Calculated properties

Q: What does r2SCAN+rVV10 give for C12S2Cl10 [C2/c]?
A: The mean electron mass is 1.90 electron masses.

Q: What does r2SCAN+rVV10 give for hexagonal Cs3Er2I9 [P63/mmc]?
A: The mean electron mass is 0.83 electron masses.

Q: What does r2SCAN meta-GGA give for Ba3SrNb2O9 [P63/m]?
A: The mean electron mass is 2.70 electron masses.

Task: estimate the r2SCAN+rVV10 result for orthorhombic KTlHgSe2 [Pccm].
Answer: mean electron mass 0.78 electron masses